compound & case & method & remark & result \\
\hline
adsorbate-free CoSi2(111) cut to expose an intact Si-Co-Si sandwich layer & intact adsorbed CF3COOH, coverage 0.91 per nm² & r2SCAN on r2SCAN+rVV10 geometries & at best metastable, as a reacted form is lower & work function (WF) of the surface with the adsorbed species 5.04 eV \\
(0001)-oriented β-Si3N4 with 6.0 NH2 and 6.0 NH surface species per nm² & band of the antisymmetric C-H stretch of CH3 bonded to N (the higher in wavenumber of 2 such; one mode per cell) at the reacting site after the step N-H* + Hf(NEtMe)4 → N-Hf(NEtMe)3* + HNEtMe, 1.5 nm² cell & DFT-PBEsol & not checked against measurements; the product may have lower forms; rough, from few k-points & sum of the two in-plane components of the infrared intensity per cell 20 km/mol \\
AsH3 adsorbate on Si–CH3-functionalized α-cristobalite SiO2(101) (Si–CH3: 4.9 nm⁻²) & coverage 0.61 per nm², intact & r2SCAN+rVV10 & - & energy cost of deforming the surface to its adsorbed geometry 0.00 eV; adsorbate strain energy (distortion/interaction analysis) 0.00 eV; interaction term of the adsorption energy, with adsorbate and surface in their deformed geometries -0.18 eV; nonlocal dispersion contribution to the adsorption energy -0.12 eV; zero-point energy change upon adsorption (ΔZPE) 0.03 eV; ω_max of the adsorbate (harmonic) 2216 1/cm \\
adlayer of NiCp on Ni/Si-terminated NiSi(010) (axes b < a < c) & 1.16 nm² cell & optB88-vdW//rev-vdW-DF2 & not checked against measurements; the surface itself rearranges & E_form per adsorbate (mean, 3.5 nm⁻², reference states Ni(s), CH4(g), H2(g)) 4.52 eV \\